Simulation summary

Formula; Space group; Functional; Result
Ba2SmMoO6; P-1; r²SCAN+U; E(VB) − E(VB−1) in the spin channel of the valence-band maximum 1.66 eV
Ag3RuBr2F6; #12; DFT-r2SCAN; E(VB) − E(VB−1) in the spin channel of the valence-band maximum 0.03 eV
C5H11NNiO7S; #4; r²SCAN+rVV10; E(VB) − E(VB−1) in the spin channel of the valence-band maximum 0.05 eV
Ni3(BO3)2 kotoite; -; r²SCAN+U; E(VB) − E(VB−1) in the spin channel of the valence-band maximum 0.02 eV
Ru2O5; #12; DFT-r2SCAN; E(VB) − E(VB−1) in the spin channel of the valence-band maximum 0.63 eV
Rb2Cu2PuSe4; #12; r²SCAN+rVV10; E(VB) − E(VB−1) in the spin channel of the valence-band maximum 0.05 eV
cubic double perovskite Sr2NiMoO6; -; r²SCAN+U; E(VB) − E(VB−1) in the spin channel of the valence-band maximum 0.00 eV
Ce3(BO3)2Cl3; #176; r²SCAN+U; "E(VB) − E(VB−1) in the spin channel of the valence-band maximum 0.00 eV; energy distance to the opposite-spin VBM 2.16 eV"
Li5Cu3O6; P1; DFT-r2SCAN; E(VB) − E(VB−1) in the spin channel of the valence-band maximum 0.15 eV
Na4GaCr3O8; #166; r²SCAN+U; E(VB) − E(VB−1) in the spin channel of the valence-band maximum 0.04 eV
MgMn2(PO4)2; #15; r²SCAN+U; E(VB) − E(VB−1) in the spin channel of the valence-band maximum 0.00 eV
RbCr3Se3; #176; DFT-r2SCAN; E(VB) − E(VB−1) in the spin channel of the valence-band maximum 0.03 eV
Ra2La2Fe4O11; #65; r²SCAN+U; E(VB) − E(VB−1) in the spin channel of the valence-band maximum 0.00 eV
RbCoIrS3; P21/m; DFT-r2SCAN; E(VB) − E(VB−1) in the spin channel of the valence-band maximum 0.09 eV
C10H14F6N2O4V2; #2; r²SCAN+rVV10; "E(VB) − E(VB−1) in the spin channel of the valence-band maximum 0.02 eV; energy distance to the opposite-spin VBM 2.72 eV"
NaCeMnWO6; #160; r²SCAN+U; E(VB) − E(VB−1) in the spin channel of the valence-band maximum 0.17 eV
TlAg2NiF8; P2/m; r²SCAN+U; E(VB) − E(VB−1) in the spin channel of the valence-band maximum 0.47 eV
Cs4NpF10; I4/m; DFT-r2SCAN; E(VB) − E(VB−1) in the spin channel of the valence-band maximum 0.01 eV
BiCu7O12; #204; DFT-r2SCAN; E(VB) − E(VB−1) in the spin channel of the valence-band maximum 0.00 eV
BaPdIO6; #5; DFT-r2SCAN; E(VB) − E(VB−1) in the spin channel of the valence-band maximum 0.90 eV
(NO2)RuF6; #65; r²SCAN+rVV10; E(VB) − E(VB−1) in the spin channel of the valence-band maximum 0.00 eV
Hg4MnTe5; #82; r²SCAN+rVV10; E(VB) − E(VB−1) in the spin channel of the valence-band maximum 0.00 eV
SrBi4Fe4TiO15; #8; r²SCAN+U; E(VB) − E(VB−1) in the spin channel of the valence-band maximum 0.12 eV
ScOsO4; #14; DFT-r2SCAN; E(VB) − E(VB−1) in the spin channel of the valence-band maximum 0.00 eV
Cs2CaCuCl6; #139; r²SCAN+rVV10; E(VB) − E(VB−1) in the spin channel of the valence-band maximum 0.38 eV
YCrIrO6; #163; r²SCAN+U; E(VB) − E(VB−1) in the spin channel of the valence-band maximum 0.01 eV
Rb2KVH6; Fm-3m; DFT-r2SCAN; "E(VB) − E(VB−1) in the spin channel of the valence-band maximum 0.00 eV; energy distance to the opposite-spin VBM 1.61 eV"
CuAuF5; C2/c; r²SCAN+rVV10; E(VB) − E(VB−1) in the spin channel of the valence-band maximum 0.00 eV
Ni2CoTi3(PO4)6; P1; r²SCAN+U; "E(VB) − E(VB−1) in the spin channel of the valence-band maximum 0.21 eV; energy distance to the opposite-spin VBM 0.82 eV"
BaEu2V2O8; #166; DFT-r2SCAN; E(VB) − E(VB−1) in the spin channel of the valence-band maximum 0.00 eV
KNaCmTaO5; #129; DFT-r2SCAN; E(VB) − E(VB−1) in the spin channel of the valence-band maximum 0.67 eV
K3Li2AuF9; #12; DFT-r2SCAN; E(VB) − E(VB−1) in the spin channel of the valence-band maximum 0.51 eV